Simulation summary

Crystal  Symmetry  System  Theory  a-axis lattice constant [Å]  Length of lattice vector c [Å]  Average distance from the dopant site to its 6 nearest neighbors [Å]  Relative change in mean atomic volume [%]
delafossite ScCuO2  R-3m  Cr substituting for Sc, 1 in 7  r2SCAN meta-GGA  3.180  17.04  2.020  -2.149